{"compound": "IrCo7", "space_group": "Fm-3m", "method": "r2SCAN+SOC", "magnetic moment [μB per atom]": 1.76}
{"compound": "Cd4SSe3", "space_group": "R3m", "system": "+2% biaxial strain in the (0001) plane", "method": "DFT-LDA", "lowest optical phonon at the zone centre (negative if imaginary) [cm⁻¹]": 28.83}
{"compound": "rhombohedral WSTe", "space_group": "R3m, rhombohedral", "system": "at 1.5 GPa", "method": "HSE06+D3(BJ)", "calculated smallest direct gap [eV]": 2.021}
{"compound": "orthorhombic TiW₂MoSi₈", "space_group": "Cmmm, orthorhombic", "method": "DFT (PBEsol)", "elastic Debye temperature [K]": 656.5}